Computed values

PBEsol predicts that PbCaZrNbO6 (F-43m, No. 216) has a density of electronic states g(E) within roughly 0.2 eV on either side of the Fermi level of 0.323 states/eV per atom.

MACE-MPA-0 (machine-learned potential) gives GeSn2N4 (P21/m, No. 11) (-1% uniaxial deformation along [001]) an atomic volume of 15.5 Å³/atom.

PBEsol predicts that V2WTiO8 (Pm) has a density of electronic states g(E) within roughly 0.4 eV on either side of the Fermi level of 0.407 states/eV per atom, a spin polarisation of the electronic states near the Fermi level of 59.59 % and a maximum atom-resolved spin moment of 1.479 Bohr magnetons.

PBEsol predicts that Hf2Hg (I4/mmm, No. 139) has a (ρλ)_ab of 11.47 10⁻¹⁶ Ω m² and a ρ0 × λ (∥ c) of 14.97 10⁻¹⁶ Ω m².

PBEsol gives MgCd2Zn3O6 (Cm) (+3.6% biaxial strain in the (100) plane, other dimensions held) a calculated bandgap of 0.45 eV.

r2SCAN predicts that RbCdBr3 (rubidium cadmium tribromide) (P63/mmc, No. 194) has a conduction-band effective mass of 0.34 m0.

revPBE predicts that CaPb2 (P63/mmc, No. 194) (-1% (0001) biaxial strain) has a density of electronic states g(E) within roughly 0.2 eV on either side of the Fermi level of 0.432 states/eV per atom, an E(ε) − E(0) of 2.042 meV atom⁻¹ and an average in-plane stress (tensile positive) of -0.903 GPa.

MACE-MPA-0 (machine-learned potential) gives CaSnMoO6 (P312) a single-crystal elastic constant C44 of 34.71 GPa, a ν_VRH of 0.303, a polycrystalline longitudinal elastic wave velocity vl of 5.718 km/s, a polycrystalline transverse sound velocity of 3.040 km/s and an elastic Debye temperature θD of 420.4 K.